DFT results

HSE06 hybrid DFT predicts that a near-interface Si dangling bond backed by three O, SiO$_{2}$ on Si$_{0.75}$Ge$_{0.25}$(001) strained to Si (3.6 Å into the amorphous SiO2 from interface 2, total charge 0, reaction: Si-H + NH3 → Si-NH2 + H2) (remark: one path at one site in one model; an end point may not be fully relaxed; the reactants have a lower arrangement; not checked against measurements) has an initial-state energy relative to the isolated neutral passivated site and gas-phase NH$_{3}$ of 0.21 eV. RPBE ΔSCF on r²SCAN+rVV10 geometries gives a surface Ti atom (bonded to H and 5 N; 0.1 Å above the adsorbate-free surface's top heavy atom) beside the adsorbed product of the step MeOH → OMe* + H* (MeOH dissociates at a bond to H) on bare TiN(100) surface (coverage 0.86 per nm²) (remark: its lab check passed, but had no case like this; the program warned about the relaxation's electronic state; the product may have lower forms) a Ti 2p3/2 binding energy shift relative to the substrate peak of 0.21 eV.